Computed values

r2SCAN run on near-interfacial O vacancy in the am-Al2O3/ZnO(11-20) heterostructure, 3.1 Å into the amorphous Al2O3 from interface 1, at a site bonded to 4 Al (remark: one site in one model; shallow levels aren't counted; a lower structure may be missing) finished: charge state stable throughout the band gap of ZnO = 2 e